First-principles data

| crystal | symmetry | theory | density of states N(E) averaged over approximately E_F ± 0.4 eV [states/eV per atom] |
|---|---|---|---|
| In3Pd12W | P4/mmm | HSE06 | 0.296 |